Simulation summary

monoclinic TaNbCN (Cm), +2.4% uniaxial strain parallel to [100] by r²SCAN => density of electronic states g(E) within roughly 0.2 eV on either side of the Fermi level 0.523 states/eV per atom, ⟨vF⟩ 3.387 10⁵ m/s
fluorite-type BaCl2, -1.5% uniaxial strain parallel to [001] by r²SCAN => harmonic average of the effective mass of holes over crystal directions 1.216 m_e
CaCl2-type VO2 (Pnnm) by GGA-PBEsol => density of electronic states g(E) within roughly 0.4 eV on either side of the Fermi level 0.550 states/eV per atom, spin polarization near EF 68.71 %, largest atomic spin magnetic moment 1.016 μB, energy difference ΔE with respect to the C2/m phase 0.91 meV atom⁻¹
trigonal InGaN2 (P3m1) by GGA-PBEsol => average volume per atom 13 A^3/atom
AlB3N4 (Imm2), at 4.5 GPa by GLLB-SC (remark: doubtful) => harmonic average of the effective mass of holes over crystal directions 1.173 m_e
trigonal Sc3AlIn2N6 (P31m) by r²SCAN => lowest Γ-point phonon frequency excluding acoustic modes (imaginary reported as negative) 133.2 1/cm, mean electronic dielectric constant ε∞ 6.034, isotropically averaged refractive index n(λ → ∞) 2.457
2H-WSe2, -3.6% equibiaxial strain in (0001), other strain components zero by r2SCAN+D3(BJ)-ATM => lowest Γ-point phonon frequency excluding acoustic modes (imaginary reported as negative) 24.00 1/cm
GaScO3 (R32) by r²SCAN => average volume per atom 11 A^3/atom
tetragonal GeO (P4/nmm) by DFT-LDA => effective mass of electrons 0.28 m_e
monoclinic Sc3GaAl2N6 (Cm) by MACE-MPA-0 (machine-learned potential) (remark: without LO-TO splitting) => highest-frequency Γ mode without LO–TO splitting 710 1/cm
MgZnSe2 (P3m1), P3m1 order with 38% unlike pairs by GGA-PBE => enthalpy of formation -1.0 eV/atom
tetragonal LaLuIn2O6 (I-42m) by r²SCAN => average volume per atom 13 A^3/atom
orthorhombic Al6PNAs4 (Pmm2) by GGA-PBEsol => average volume per atom 20 A^3/atom
MnP-type NiGe, -1.6% uniaxial strain parallel to [100] by GGA-PBE => density of electronic states g(E) within roughly 0.2 eV on either side of the Fermi level 0.333 states/eV per atom, energy relative to the unstrained structure 1.696 meV atom⁻¹, uniaxial tensile stress (negative in compression) -2.210 GPa
MgSiO3 (R3c) by revPBE => enthalpy of formation -2.4 eV/atom [lab value: MgSiO3 (I): formation enthalpy = -1548.9 kJ/mol (298.15 K, HF solution calorimetry)]
monoclinic TiNiGeSi (Pm), +2% uniaxial strain parallel to [100] by PET-OMat-S (machine-learned potential) => energy relative to the unstrained structure 2.184 meV atom⁻¹, uniaxial tensile stress (negative in compression) 2.509 GPa